Computed values

## Co2AgTa in P4/mmm
SevenNet-0 (machine-learned potential) results
lowest optical phonon at the zone centre (negative if imaginary): 80.55 cm⁻¹

## CsSbNb2O7 in P4/mmm
MACE-MPA-0 (machine-learned potential) results
lowest optical phonon at the zone centre (negative if imaginary): -241.2 cm⁻¹

## OsGe in P213, +0.8% biaxial strain in the (111) plane
GGA-PBEsol results
lowest optical phonon at the zone centre (negative if imaginary): 94.24 cm⁻¹

## Pd6Ge2Si in P-6
PET-OMAD-S (machine-learned potential) results
lowest optical phonon at the zone centre (negative if imaginary): 51.39 cm⁻¹

## MnCoPd3Pt3 in Pmm2
SevenNet-l3i5 (machine-learned potential) results
lowest optical phonon at the zone centre (negative if imaginary): 78.07 cm⁻¹

## AlB3N2As2 in P3m1
GFN1-xTB (tight binding) results
lowest optical phonon at the zone centre (negative if imaginary): 101.0 cm⁻¹

## hexagonal GaN, -2% uniaxial strain along [1-100]
GGA-PBEsol results
lowest optical phonon at the zone centre (negative if imaginary): 134.2 cm⁻¹

## GaFeLa2O6 in R-3
CHGNet 0.3.0 (machine-learned potential) results
remark: not the ground state
lowest optical phonon at the zone centre (negative if imaginary): -27.78 cm⁻¹

## NbTaC in P-3m1, +1.5% biaxial strain in the (11-20) plane, other dimensions held
PET-OMat-S (machine-learned potential) results
lowest optical phonon at the zone centre (negative if imaginary): 51.59 cm⁻¹

## Mn4InAlC2 in P-6m2
PET-OMat-S (machine-learned potential) results
lowest optical phonon at the zone centre (negative if imaginary): 76.08 cm⁻¹

## β-Si3N4 in P63/m
WC results
lowest optical phonon at the zone centre (negative if imaginary): 173.6 cm⁻¹

## HgGeO3 in R32
SevenNet-l3i5 (machine-learned potential) results
lowest optical phonon at the zone centre (negative if imaginary): -60.73 cm⁻¹

## ReO3-type WO3, -1% biaxial strain in the (001) plane
GGA-PBEsol results
remark: doubtful
lowest optical phonon at the zone centre (negative if imaginary): -324.7 cm⁻¹

## ZrW2C3 in P-3m1
PET-MAD-S 1.6 (machine-learned potential) results
lowest optical phonon at the zone centre (negative if imaginary): 104.0 cm⁻¹

## MgZnSe2 in R3m, +0.75% biaxial strain in the (0001) plane
PET-MAD-S 1.6 (machine-learned potential) results
lowest optical phonon at the zone centre (negative if imaginary): 56.61 cm⁻¹

## Mg2HgZnS4 in Cm
MACE-MPA-0 (machine-learned potential) results
lowest optical phonon at the zone centre (negative if imaginary): -33.61 cm⁻¹

## BPS4 in I222, +2.4% biaxial strain in the (001) plane
rev-vdW-DF2 results
lowest optical phonon at the zone centre (negative if imaginary): 83.56 cm⁻¹

## In2AuCo2 in P3m1
PET-OMat-S (machine-learned potential) results
lowest optical phonon at the zone centre (negative if imaginary): 80.24 cm⁻¹

## Al2SbAs in P3m1
GGA-PBE results
lowest optical phonon at the zone centre (negative if imaginary): 56.30 cm⁻¹

## AlCu in R-3m, -1.2% uniaxial strain along [0001]
EAM (force field) results
lowest optical phonon at the zone centre (negative if imaginary): 159.4 cm⁻¹

## SnTiS4 in P2/m
PBE+D3(BJ) results
lowest optical phonon at the zone centre (negative if imaginary): -84.79 cm⁻¹

## YSc4GaN6 in Cm
PET-OMat-S (machine-learned potential) results
lowest optical phonon at the zone centre (negative if imaginary): -103.6 cm⁻¹

## antifluorite Li2Te, +2.25% uniaxial strain along [001], other dimensions held
rSCAN results
lowest optical phonon at the zone centre (negative if imaginary): 237.0 cm⁻¹

## ZnKCsSe2 in P-4m2
MACE-MPA-0 (machine-learned potential) results
lowest optical phonon at the zone centre (negative if imaginary): -55.75 cm⁻¹